Simulation summary

NbWO5 (space group Amm2), on the lattice of RuWO5 | HSE | density of states within about 0.2 eV of the Fermi level 0.265 states/eV per atom
cubic Al₃Ti | LDA | density of states within about 0.2 eV of the Fermi level 0.578 states/eV per atom | mean Fermi velocity 5.253 10⁵ m/s